At the PBEsol level, AgPd3 [Pm-3m] (remark: doubtful) shows an alloy formation energy referenced to the Fm-3m phases of silver and palladium of -21.81 meV atom⁻¹.